{"compound": "tetragonal SrPtGe3", "space_group": "I4mm, #107", "method": "r2SCAN", "Im ε_inter at ħω = 0.5 eV": 61, "Im ε_inter at ħω = 0.75 eV": 34, "Im ε_inter at ħω = 1 eV": 33, "Im ε_inter at ħω = 1.25 eV": 28, "Im ε_inter at ħω = 1.5 eV": 17, "Im ε_inter at ħω = 2 eV": 15}
{"compound": "hexagonal TbNb6Sn6", "space_group": "P6/mmm, #191", "method": "r2SCAN", "Im ε_inter at ħω = 3 eV": 15, "Im ε_inter at ħω = 5 eV": 14}
{"compound": "LaAgAl2Si", "space_group": "I4mm", "method": "r2SCAN", "Im ε_inter at ħω = 0.5 eV": 89, "Im ε_inter at ħω = 0.75 eV": 39, "Im ε_inter at ħω = 1 eV": 34, "Im ε_inter at ħω = 1.25 eV": 31, "Im ε_inter at ħω = 1.5 eV": 24, "Im ε_inter at ħω = 2 eV": 21}
{"compound": "cubic Ba2ThIrO6", "space_group": "Fm-3m, #225", "method": "r2SCAN", "Im ε_inter at ħω = 0.5 eV": 0.17, "Im ε_inter at ħω = 0.75 eV": 0.03, "Im ε_inter at ħω = 1 eV": 0.00, "Im ε_inter at ħω = 1.25 eV": 0.00, "Im ε_inter at ħω = 1.5 eV": 0.00, "Im ε_inter at ħω = 2 eV": 0.01}
{"compound": "orthorhombic Ca3MgGa3", "space_group": "Cmcm, #63", "method": "r2SCAN", "Im ε_inter at ħω = 0.5 eV": 67, "Im ε_inter at ħω = 0.75 eV": 48, "Im ε_inter at ħω = 1 eV": 33, "Im ε_inter at ħω = 1.25 eV": 27, "Im ε_inter at ħω = 1.5 eV": 21, "Im ε_inter at ħω = 2 eV": 14}
{"compound": "tetragonal Mg2Ir5PtB2", "space_group": "P4/mbm, #127", "method": "r2SCAN", "Im ε_inter at ħω = 0.5 eV": 54, "Im ε_inter at ħω = 0.75 eV": 22, "Im ε_inter at ħω = 1 eV": 21, "Im ε_inter at ħω = 1.25 eV": 28, "Im ε_inter at ħω = 1.5 eV": 25, "Im ε_inter at ħω = 2 eV": 26}
{"compound": "Nb5B2As", "space_group": "I4/mcm", "method": "r2SCAN", "Im ε_inter at ħω = 3 eV": 16, "Im ε_inter at ħω = 5 eV": 13}
{"compound": "PrCd", "space_group": "Pm-3m", "method": "r2SCAN", "Im ε_inter at ħω = 0.5 eV": 27, "Im ε_inter at ħω = 0.75 eV": 27, "Im ε_inter at ħω = 1 eV": 29, "Im ε_inter at ħω = 1.25 eV": 30, "Im ε_inter at ħω = 1.5 eV": 20, "Im ε_inter at ħω = 2 eV": 17}
{"compound": "orthorhombic Zr2Au3Al", "space_group": "Fmmm, #69", "method": "r2SCAN", "Im ε_inter at ħω = 0.5 eV": 53, "Im ε_inter at ħω = 0.75 eV": 32, "Im ε_inter at ħω = 1 eV": 32, "Im ε_inter at ħω = 1.25 eV": 30, "Im ε_inter at ħω = 1.5 eV": 28, "Im ε_inter at ħω = 2 eV": 23}
{"compound": "hexagonal NdPt2B", "space_group": "P6222, #180", "method": "r2SCAN", "Im ε_inter at ħω = 3 eV": 13, "Im ε_inter at ħω = 5 eV": 9.7}
{"compound": "tetragonal Fe2CoRh", "space_group": "P4/mmm, #123", "method": "r2SCAN", "Im ε_inter at ħω = 3 eV": 24, "Im ε_inter at ħω = 5 eV": 5.8}
{"compound": "trigonal Pd2AuTe3", "space_group": "P-3m1, #164", "method": "r2SCAN", "Im ε_inter at ħω = 3 eV": 7.5, "Im ε_inter at ħω = 5 eV": 6.2}
{"compound": "monoclinic La6AsSe3S2", "space_group": "C2/m, #12", "method": "r2SCAN+rVV10", "Im ε_inter at ħω = 3 eV": 3.4, "Im ε_inter at ħω = 5 eV": 6.0}
{"compound": "Pa2ScB6C3", "space_group": "P6/mmm", "method": "r2SCAN", "Im ε_inter at ħω = 0.5 eV": 46, "Im ε_inter at ħω = 0.75 eV": 30, "Im ε_inter at ħω = 1 eV": 21, "Im ε_inter at ħω = 1.25 eV": 17, "Im ε_inter at ħω = 1.5 eV": 15, "Im ε_inter at ħω = 2 eV": 17}
{"compound": "tetragonal MgIn3Sn4", "space_group": "P4/mmm, #123", "method": "r2SCAN", "Im ε_inter at ħω = 3 eV": 7.4, "Im ε_inter at ħω = 5 eV": 1.5}
{"compound": "Ca2Zn3Ga4Si", "space_group": "P-4m2", "method": "r2SCAN", "Im ε_inter at ħω = 0.5 eV": 28, "Im ε_inter at ħω = 0.75 eV": 28, "Im ε_inter at ħω = 1 eV": 24, "Im ε_inter at ħω = 1.25 eV": 16, "Im ε_inter at ħω = 1.5 eV": 20, "Im ε_inter at ħω = 2 eV": 24}
{"compound": "monoclinic Y3Ag4Ga2", "space_group": "C2/m, #12", "method": "r2SCAN", "Im ε_inter at ħω = 0.5 eV": 70, "Im ε_inter at ħω = 0.75 eV": 52, "Im ε_inter at ħω = 1 eV": 40, "Im ε_inter at ħω = 1.25 eV": 26, "Im ε_inter at ħω = 1.5 eV": 19, "Im ε_inter at ħω = 2 eV": 11}
{"compound": "tetragonal Y4CoRh3", "space_group": "P4/mmm, #123", "method": "r2SCAN", "Im ε_inter at ħω = 0.5 eV": 68, "Im ε_inter at ħω = 0.75 eV": 41, "Im ε_inter at ħω = 1 eV": 33, "Im ε_inter at ħω = 1.25 eV": 25, "Im ε_inter at ħω = 1.5 eV": 20, "Im ε_inter at ħω = 2 eV": 11}
{"compound": "cubic RhIrZnIn", "space_group": "F-43m, #216", "method": "r2SCAN", "Im ε_inter at ħω = 3 eV": 11, "Im ε_inter at ħω = 5 eV": 4.2}
{"compound": "BaTe3", "space_group": "Pmma", "method": "r2SCAN+rVV10", "Im ε_inter at ħω = 0.5 eV": 35, "Im ε_inter at ħω = 0.75 eV": 16, "Im ε_inter at ħω = 1 eV": 22, "Im ε_inter at ħω = 1.25 eV": 29, "Im ε_inter at ħω = 1.5 eV": 15, "Im ε_inter at ħω = 2 eV": 8.1}
{"compound": "tetragonal ScAsSe", "space_group": "I4/mmm, #139", "method": "r2SCAN", "Im ε_inter at ħω = 0.5 eV": 10, "Im ε_inter at ħω = 0.75 eV": 4.8, "Im ε_inter at ħω = 1 eV": 6.4, "Im ε_inter at ħω = 1.25 eV": 13, "Im ε_inter at ħω = 1.5 eV": 11, "Im ε_inter at ħω = 2 eV": 11}
{"compound": "Ca4Pd3Ag", "space_group": "P4/mmm", "method": "r2SCAN", "Im ε_inter at ħω = 0.5 eV": 22, "Im ε_inter at ħω = 0.75 eV": 32, "Im ε_inter at ħω = 1 eV": 57, "Im ε_inter at ħω = 1.25 eV": 39, "Im ε_inter at ħω = 1.5 eV": 18, "Im ε_inter at ħω = 2 eV": 6.3}
{"compound": "cubic BaPt2", "space_group": "Fd-3m, #227", "method": "r2SCAN", "Im ε_inter at ħω = 0.5 eV": 28, "Im ε_inter at ħω = 0.75 eV": 22, "Im ε_inter at ħω = 1 eV": 24, "Im ε_inter at ħω = 1.25 eV": 18, "Im ε_inter at ħω = 1.5 eV": 22, "Im ε_inter at ħω = 2 eV": 28}
{"compound": "orthorhombic HfNiRhPt", "space_group": "Pmmm, #47", "method": "r2SCAN", "Im ε_inter at ħω = 0.5 eV": 13, "Im ε_inter at ħω = 0.75 eV": 20, "Im ε_inter at ħω = 1 eV": 22, "Im ε_inter at ħω = 1.25 eV": 23, "Im ε_inter at ħω = 1.5 eV": 18, "Im ε_inter at ħω = 2 eV": 24}
{"compound": "rhombohedral BaIr2PdGa4", "space_group": "R-3m, #166", "method": "r2SCAN", "Im ε_inter at ħω = 0.5 eV": 45, "Im ε_inter at ħω = 0.75 eV": 30, "Im ε_inter at ħω = 1 eV": 30, "Im ε_inter at ħω = 1.25 eV": 26, "Im ε_inter at ħω = 1.5 eV": 26, "Im ε_inter at ħω = 2 eV": 15}
{"compound": "ZrFe2B2", "space_group": "I4/mmm", "method": "r2SCAN", "Im ε_inter at ħω = 0.5 eV": 50, "Im ε_inter at ħω = 0.75 eV": 51, "Im ε_inter at ħω = 1 eV": 44, "Im ε_inter at ħω = 1.25 eV": 35, "Im ε_inter at ħω = 1.5 eV": 27, "Im ε_inter at ħω = 2 eV": 19}
{"compound": "tetragonal MgV2Ir3", "space_group": "P4/mmm, #123", "method": "r2SCAN", "Im ε_inter at ħω = 0.5 eV": 66, "Im ε_inter at ħω = 0.75 eV": 48, "Im ε_inter at ħω = 1 eV": 36, "Im ε_inter at ħω = 1.25 eV": 36, "Im ε_inter at ħω = 1.5 eV": 36, "Im ε_inter at ħω = 2 eV": 29}
{"compound": "monoclinic chromium diphosphide (CrP2)", "space_group": "C2/m, #12", "method": "r2SCAN", "Im ε_inter at ħω = 0.5 eV": 7.7, "Im ε_inter at ħω = 0.75 eV": 11, "Im ε_inter at ħω = 1 eV": 11, "Im ε_inter at ħω = 1.25 eV": 12, "Im ε_inter at ħω = 1.5 eV": 13, "Im ε_inter at ħω = 2 eV": 12}
{"compound": "rhombohedral EuVF6", "space_group": "R-3, #148", "method": "r2SCAN+U", "Im ε_inter at ħω = 0.5 eV": 2.6, "Im ε_inter at ħω = 0.75 eV": 0.49, "Im ε_inter at ħω = 1 eV": 0.07, "Im ε_inter at ħω = 1.25 eV": 0.06, "Im ε_inter at ħω = 1.5 eV": 0.08, "Im ε_inter at ħω = 2 eV": 0.08}
{"compound": "La3Pt2Au3", "space_group": "Cmcm", "method": "r2SCAN", "Im ε_inter at ħω = 0.5 eV": 73, "Im ε_inter at ħω = 0.75 eV": 54, "Im ε_inter at ħω = 1 eV": 29, "Im ε_inter at ħω = 1.25 eV": 22, "Im ε_inter at ħω = 1.5 eV": 18, "Im ε_inter at ħω = 2 eV": 12}
{"compound": "YPd6Sn", "space_group": "P4/mmm", "method": "r2SCAN", "Im ε_inter at ħω = 0.5 eV": 23, "Im ε_inter at ħω = 0.75 eV": 20, "Im ε_inter at ħω = 1 eV": 28, "Im ε_inter at ħω = 1.25 eV": 35, "Im ε_inter at ħω = 1.5 eV": 32, "Im ε_inter at ħω = 2 eV": 28}
{"compound": "monoclinic Pd4AuSn", "space_group": "C2/m, #12", "method": "r2SCAN", "Im ε_inter at ħω = 0.5 eV": 44, "Im ε_inter at ħω = 0.75 eV": 42, "Im ε_inter at ħω = 1 eV": 33, "Im ε_inter at ħω = 1.25 eV": 27, "Im ε_inter at ħω = 1.5 eV": 22, "Im ε_inter at ħω = 2 eV": 16}